Simulation summary

Compound; Space group; System; Method; Remark; Result
cubic Ir; Fm-3m, #225; [010] step on the (100) surface, unreconstructed, monatomic step, from vicinal (701), terrace width 13.4 Å; PBEsol; the same calculation in r2SCAN+rVV10 missed its lab check; "ledge formation energy per edge repeat unit 535 meV; formation energy per unit length of step edge 139.5 meV/Å"
RuAl; Pm-3m; step along [1-10] on the (110) surface, unreconstructed, one layer high, from the vicinal (2 2 -1) surface with terraces 6.0 Å wide, second lowest-energy edge termination in PBEsol at midway chemical potentials, whose least coordinated atom is Ru with 7 neighbours, with 0.5 fewer Al atoms per period than the crystal and its terraces would have; LDA on rescaled PBEsol geometries; the same calculation in r2SCAN+rVV10 missed its lab check; "E_step per period (μ halfway between the pure-element limits) 1725 meV; step energy per unit length at chemical potentials midway between the pure-element limits 411.9 meV/Å; ledge energy per edge period in equilibrium with a pure ruthenium reservoir 1411 meV; ledge energy per edge period in equilibrium with a pure aluminum reservoir 2039 meV"
cubic NiAl; Pm-3m, #221; [1-10] step on the (110) surface, stepped (2 2 -1) surface, terraces 5.7 Å across, non-reconstructed one-layer step, edge termination of second-lowest PBEsol formation energy with chemical potentials halfway between their limits, most undercoordinated atom Ni (7 neighbors), depleted in Al by 0.5 atoms per repeat length relative to bulk and terraces; r²SCAN+rVV10 on rescaled PBEsol geometries; this method missed its lab check; "E_step per period (μ halfway between the pure-element limits) 1008 meV; step energy per unit length at chemical potentials midway between the pure-element limits 249.6 meV/Å; ledge energy per edge period in equilibrium with a pure nickel reservoir 664 meV; ledge energy per edge period in equilibrium with a pure aluminum reservoir 1353 meV"
cubic Cu; Fm-3m, #225; [11-2]-oriented open step edge on the (111) face, unreconstructed, monatomic step, from vicinal (243), terrace width 7.6 Å; PBEsol; the same calculation in r2SCAN+rVV10 missed its lab check; "ledge formation energy per edge repeat unit 617 meV; formation energy per unit length of step edge 141.2 meV/Å"